Calculated properties

[r2SCAN meta-GGA] magnesium monoxide (MgO), point defect Li_Mg, defect charge of -1 (remark: such values missed their lab check, which had only other elements; the frozen core may make Mg's shifts 10 to 20% too large): mean initial-state Mg 2p binding energy shift of 9 atoms at 2.9 Å from the defect centre, relative to the pristine crystal = -0.43 eV, mean initial-state Mg 2p binding energy shift of 2 atoms at 4.2 Å from the defect centre, relative to the pristine crystal = -0.45 eV